Calculated properties

Task: estimate the r²SCAN on r²SCAN+rVV10 geometries result for an S atom (in SH; bonded to H, and to Zr of the surface) of reacted H2S (split into SH (on Zr) and H (on O)) on bare monoclinic ZrO2(-111) (coverage 0.75 per nm²) (remark: other products may be lower).
Answer: initial-state Bader charge of S (no core hole) -0.58 e, QTAIM charge of S in the presence of the core hole, including the hole's charge -0.34 e and increase in the adsorbate's Bader electron population with the core hole (an overestimate of the charge transfer) 0.31